First-principles data

compound & space group & theory & result \\
\hline
orthorhombic AgBaCeSe₃ & Cmcm, orthorhombic & r²SCAN+rVV10 shifted to the HSE06 gap & refractive index at long wavelengths 2.36; electronic permittivity 5.55; refractive index at 589 nm 2.46; birefringence at long wavelengths 0.055; birefringence at 589 nm 0.064; onset of direct absorption at 1 per μm 2.71 eV \\
hexagonal AmH₃O₃ & P6₃/m, hexagonal & r²SCAN shifted to the HSE06 gap & refractive index at long wavelengths 1.80; electronic permittivity 3.25; refractive index at 589 nm 1.84; birefringence at long wavelengths 0.098; birefringence at 589 nm 0.145; Abbe number 23 \\